Computed values

DD-r2SCAN gives Al on Hf's site next to S on O's site in monoclinic HfO2 (space group P21/c) (in its lowest form at each charge) (remark: its two charges lie on unlike sites or axes; not checked against measurements) a transition level above valence band (+3/-1) of 2.82 eV, a pressure coefficient of the transition level's height above the valence band (+3/-1) of 19 meV/GPa and a pressure coefficient of the transition level's depth below the conduction band (+3/-1) of -12 meV/GPa.

HSE06 gives Sc on Y's site in cubic Y2O3 (space group Ia-3) (in its lowest form at each charge) (remark: not checked against measurements) a transition level above valence band (+1/0) of 0.26 eV, a pressure coefficient of the transition level's height above the valence band (+1/0) of -12 meV/GPa and a pressure coefficient of the transition level's depth below the conduction band (+1/0) of 41 meV/GPa.

r2SCAN with HSE06 band edges predicts that a Sn-for-Mg substitution (Sn_Mg) in ordered Mg0.5Zn0.5O (space group Pmc2_1) (atomically ordered alloy) (remark: an unsure finite-size correction; a charge may not be stable; the host's gap may be too narrow) has a transition level above valence band (+2/+1) of 2.71 eV and a transition level below conduction band (+2/+1) of 1.15 eV.

HSE06 predicts that Er on Be's site in wurtzite BeO (space group P63mc) (remark: the host's gap may be too narrow; the carriers may be the host's own; this method missed its lab check; 4f levels left out) has a transition level above valence band (+1/0) of 7.80 eV and a transition level below conduction band (+1/0) of 1.77 eV.

HISS gives the O–Hf complex (O_i–Hf_Si) in β-silicon nitride (M_tot = 0 μ_B at q = 0, M_tot = 1 μ_B at q = -1) (remark: one charge is never the lowest (negative U); this method missed its lab check) a transition level above valence band (0/-1) of 3.25 eV and a transition level below conduction band (0/-1) of 3.38 eV.

HSE06 predicts that the Si–Si complex (Si_Al–Si_Al) in zincblende aluminum arsenide (minimum-energy configuration at every charge state) (remark: the pair may not be bound; not checked against measurements) has a transition level above valence band (+2/0) of 1.68 eV, a pressure coefficient of the transition level's height above the valence band (+2/0) of 6 meV/GPa and a pressure coefficient of the transition level's depth below the conduction band (+2/0) of -27 meV/GPa.

HISS predicts that the O–N complex (O_C–N_C) in 4H-silicon carbide (hh configuration (hexagonal C site + hexagonal C site), total magnetic moment 1 μB for q = +2 and 0 μB for q = +1, metastable configuration for q = +1) (remark: the pair isn't bound at some charges; this method missed its lab check) has a transition level above valence band (+2/+1) of 2.20 eV and a transition level below conduction band (+2/+1) of 1.48 eV.

HSE06 predicts that O_i in a-In-Ga-O (In:Ga = 2:1) (site whose relaxed q = 0 state is a peroxy group, bonds in Å: first O to Ga 1.92 and In 2.18, second O to In 2.15 and 2.26) (remark: a learned potential made the glass; not checked against measurements, and a related check on crystals missed; one site in one model) has a transition level above valence band (0/-2) of 1.64 eV.

HSE06 gives the In–Al complex (In_Sn–Al_Sn) in rutile stannic oxide (space group P4_2/mnm) (minimum-energy configuration at every charge state) (remark: the pair may not be bound; not checked against measurements) a transition level above valence band (-1/-2) of 1.42 eV, a pressure coefficient of the transition level's height above the valence band (-1/-2) of 1 meV/GPa and a pressure coefficient of the transition level's depth below the conduction band (-1/-2) of 54 meV/GPa.

r²SCAN gives O_i in a-In-Zn-O (In:Zn = 1:2) (site average) (remark: a learned potential made the glass; not checked against measurements, and a related check on crystals missed) a transition level above valence band (0/-2) of 0.37 eV.

G0W0 from r2SCAN + r2SCAN relaxation energies predicts that a Pd-for-Al substitution (Pd_Al) in ordered Sc0.125Al0.875N (space group Cm) (ordered-alloy cell, site 2a, N coordination number 4, mean interatomic distance to these N atoms 1.91 Å) (remark: less sure for a partly filled d or f shell; the host's gap may be too narrow; not converged with the cell's size; not checked against measurements) has a transition level above valence band (+2/+1) of 0.88 eV and a transition level above valence band (+1/0) of 1.71 eV.

HISS gives an O vacancy (V_O) in theta-aluminium oxide (space group C2/m) (O site with 3 Al ligands, mean bond length 1.83 Å, net spin moment 1 μB when the charge is +1 and 0 μB when it is 0, metastable geometry at charge 0) (remark: one charge is never the lowest (negative U); this method missed its lab check) a transition level above valence band (+1/0) of 4.13 eV and a transition level below conduction band (+1/0) of 3.70 eV.